Computed values

GGA-PBEsol predicts that the neutral Hf vacancy (V_{Hf}) (site 2 of 2) in HfSnO₄ (Pmmm, orthorhombic) (24-atom supercell) has a mean outward relaxation of the nearest neighbours around the defect of 0.152 Å and a largest displacement of a host atom of 0.526 Å.
r2SCAN+D3(BJ) predicts that the neutral Pt vacancy (V_{Pt}) in 1T-PtSe₂ (27-atom supercell) (remark: doubtful: the cell, or its vacuum, may be too small for this result) has a mean outward relaxation of the nearest neighbours around the defect of 0.122 Å and a largest displacement of a host atom of 0.440 Å.